With PBEsol ΔSCF on r²SCAN+rVV10 geometries, we obtain for a surface Ga atom (bonded to 3 N, and to Cl of the adsorbate; level with the adsorbate-free surface's top heavy atom; one of 2 alike) beside intact adsorbed AlCl3 on bare, unpassivated (10-10) GaN (coverage 1.01 per nm²) (remark: its lab check passed, but had no case like this; its calibration, in a metal, may not carry over; at best metastable, as a reacted form is lower) a Ga 2p3/2 binding energy (referenced to the vacuum level of the adsorbate-free surface, calibrated to one measured line) of 1121.78 eV.
With PBEsol ΔSCF on r²SCAN+rVV10 geometries, we obtain for a surface Ga atom (bonded to H and 3 O; 0.1 Å above the adsorbate-free surface's top heavy atom) beside reacted H2 (split into H (on Ga) and H (on O)) on bare (010) β-Ga2O3 (coverage 0.73 per nm²) (remark: its lab check passed, but had no case like this; the surface is metastable, as it has a lower form; its calibration, in a metal, may not carry over; other products may be lower) a Ga 2p3/2 binding energy (referenced to the vacuum level of the adsorbate-free surface, calibrated to one measured line) of 1122.25 eV.